With HSE06 on r2SCAN+rVV10 geometries, we obtain for an isolated slab with 2 metal-atom layers built from bulk P42/nmc Hf0.5Zr0.5O2 in the (101) orientation (bare slab with cations ordered in alternating Hf and Zr planes, Miller indices for a 3.6 × 3.6 × 5.2 Å cell) (remark: not checked against measurements; the k-mesh can miss a band edge) an EA (bulk band edge, higher-vacuum-level surface) of 2.43 eV and an electron affinity χ of the lower-E_vac face, referenced to the bulk conduction band minimum of 2.40 eV.
Calculations on a freestanding ZrO2 membrane with (001) faces and 6 cation layers, derived from the polar oIII polymorph (Pca2_1) (polar c axis, 27 Å² surface cell with 2 H2O adsorbed per face and 1 H⁺ moved from the P+ face to the P− face) with r2SCAN+rVV10 (remark: not checked against measurements; sensitive to the arrangement of H; the k-mesh can miss a band edge) yield an electron affinity from the bulk CBM at the positive polar surface of 1.66 eV and an electron affinity from the bulk CBM at the negative polar surface of 1.14 eV.
Calculations on an isolated slab with 8 metal-atom layers built from bulk P42/nmc HfO2 in the (112) orientation (-1.5% biaxially strained bare slab, indexed to a 3.6 × 3.6 × 5.2 Å cell) with HSE06 on r2SCAN+rVV10 geometries (remark: not checked against measurements; it may have no barrier to the lower form; only metastable; the k-mesh can miss a band edge) yield an electron affinity measured from the bulk EC to the mean of the two surface vacuum levels of 1.77 eV.